| Compound | Symmetry | Case | Method | Remark | Result |
|---|---|---|---|---|---|
| ordered Sn₀.₂₅Si₀.₇₅ | P4̄m2, No. 115 | -1.5% biaxial strain parallel to (001) | PBE | - | V/N 23.4 Å³/atom |
| PbMg2SeTe2 | Imm2 | -1% uniaxial strain along [010] | PBEsol | doubtful | CBM effective mass 0.52 m₀ |
| L12 Fe₃Pd | Pm3̄m, No. 221 | - | PBEsol | - | ΔEf 0.10 eV atom⁻¹ |
| MgZn₂O₃ (magnesium zinc oxide) | Imm2, No. 44 | [010] axis strained uniaxially by +1% | PBE | - | lattice parameter a 3.283 Å; lattice parameter b 9.897 Å; c 4.559 Å; calculated density 4.553 g/cm^3; average nearest-neighbour interatomic distance 1.993 Å; d_min(Mg–first shell) 1.981 Å |